At the PBEsol + Landauer transport level, intergranular H in bcc Mo (Σ19 (116)[1-10] symmetric tilt boundary) (interstitial, 3.27 solute atoms per nm²) (remark: the same calculation in r2SCAN missed its lab check on pure metals' clean boundaries; may not be converged) shows a ΔRA relative to the clean boundary of -0.030 fΩ m², a specific resistance of 0.790 fΩ m², a mean probability of electron backscattering at the interface of 50.2 % and a specific Landauer conductance (per unit area) of 0.6352 ×10¹⁵ S/m².

At the r²SCAN + Landauer transport level, Cl at the Σ7 (321)[-111] symmetric tilt grain boundary in fcc Rh (substituting for Rh, 1.23 solute atoms per nm²) (remark: this method missed its lab check on pure metals' clean boundaries; may not be converged) shows a ΔRA relative to the clean boundary of 0.019 fΩ m², a specific resistance of 0.523 fΩ m², a mean probability of electron backscattering at the interface of 54.7 % and a specific Landauer conductance (per unit area) of 1.047 ×10¹⁵ S/m².

According to PBEsol with spin–orbit coupling + Landauer transport, Ti at the Σ5 (310)[001] symmetric tilt grain boundary in fcc Ir (substituting for Ir, 4.28 solute atoms per nm²) (remark: the same calculation in r2SCAN missed its lab check on pure metals' clean boundaries; may not be converged) has a ΔRA relative to the clean boundary of 0.185 fΩ m², a specific resistance of 1.01 fΩ m², a mean probability of electron backscattering at the interface of 66.3 % and a specific Landauer conductance (per unit area) of 0.6566 ×10¹⁵ S/m².

At the PBEsol + Landauer transport level, H (interstitial) at a grain boundary in NiAl (CsCl prototype, symmetric tilt, Σ5 (210)[001]) (5.45 solute atoms per nm²) (remark: the same calculation in r2SCAN missed its lab check on pure metals' clean boundaries; may not be converged) shows a ΔRA relative to the clean boundary of 0.117 fΩ m², a specific resistance of 0.900 fΩ m², a mean probability of electron backscattering at the interface of 47.9 % and a specific Landauer conductance (per unit area) of 0.5323 ×10¹⁵ S/m².

At the LAK + Landauer transport level, silicon at the Σ5 [001](310) symmetrical tilt grain boundary in fcc copper (substituting for Cu, 2.47 solute atoms per nm²) (remark: the same calculation in r2SCAN missed its lab check on pure metals' clean boundaries; may not be converged) shows a ΔRA relative to the clean boundary of 0.126 fΩ m², a specific resistance of 0.283 fΩ m², a mean probability of electron backscattering at the interface of 24.4 % and a specific Landauer conductance (per unit area) of 0.8625 ×10¹⁵ S/m².

At the r²SCAN + Landauer transport level, W at a (20-21)[1-210] STGB in hcp Ru (substituting for Ru, 1.39 solute atoms per nm²) (remark: this method missed its lab check on pure metals' clean boundaries; may not be converged) shows a ΔRA relative to the clean boundary of 0.057 fΩ m², a specific resistance of 0.524 fΩ m², a mean probability of electron backscattering at the interface of 44.0 % and a specific Landauer conductance (per unit area) of 0.8407 ×10¹⁵ S/m².

At the LAK + Landauer transport level, an H interstitial at the Σ3 (112)[1-10] symmetric tilt grain boundary of CsCl-type RuAl (1.15 solute atoms per nm²) (remark: the same calculation in r2SCAN missed its lab check on pure metals' clean boundaries) shows a ΔRA relative to the clean boundary of -0.025 fΩ m², a specific resistance of 0.673 fΩ m², a mean probability of electron backscattering at the interface of 47.8 % and a specific Landauer conductance (per unit area) of 0.7109 ×10¹⁵ S/m².

According to r²SCAN + Landauer transport, O_i at the asymmetric 31° (-5 -3 4)/(-3 2 1) GB in θ-CuAl2 (site ranked 80 of 88 from the most stable by a learned potential, 0.91 solute atoms per nm²) (remark: this method missed its lab check on pure metals' clean boundaries) has a ΔRA relative to the clean boundary of 0.072 fΩ m², a specific resistance of 1.07 fΩ m², a ⟨R⟩ for electrons impinging from the (-5 -3 4) grain of 51.1 %, a ⟨R⟩ for electrons impinging from the (-3 2 1) grain of 49.6 % and a specific Landauer conductance (per unit area) of 0.4702 ×10¹⁵ S/m².

At the PBEsol + Landauer transport level, Ni substituting for Al at the Σ5 (210)[001] symmetric tilt grain boundary in L12 Al3Sc (0.89 solute atoms per nm²) (remark: the same calculation in r2SCAN missed its lab check on pure metals' clean boundaries; may not be converged) shows a ΔRA relative to the clean boundary of 0.39 fΩ m², a specific resistance of 1.87 fΩ m², a mean probability of electron backscattering at the interface of 52.0 % and a specific Landauer conductance (per unit area) of 0.2776 ×10¹⁵ S/m².

At the LDA + Landauer transport level, the Co-decorated Σ9 (114)[1-10] symmetric tilt grain boundary in bcc W (substituting for W, 4.69 solute atoms per nm²) (remark: the same calculation in r2SCAN missed its lab check on pure metals' clean boundaries; what a magnetic solute adds depends strongly on the functional; the functionals differ on the solute's moment; may not be converged; its magnetic state is unsure) shows a ΔRA relative to the clean boundary of 0.36 fΩ m², a specific resistance of 1.55 fΩ m², a mean probability of electron backscattering at the interface of 60.5 % and a specific Landauer conductance (per unit area) of 0.3909 ×10¹⁵ S/m².